Simulation summary

4H-SiC [P63mc], Ge on Si's site, 4H polytype, hexagonal (h) Si site, neutral | hybrid DFT (HSE06) | interatomic separation r(Ge-C) for the 3 C atoms closest to Ge: 1.95 Å | Ge–C bond-stretching force constant (3 nearest C neighbours): 11.4 eV/Å² | interatomic distance r(Ge–C) to the 4th closest C atom: 1.96 Å | bond-stretching force constant k between Ge and its 4th closest C atom: 10.7 eV/Å²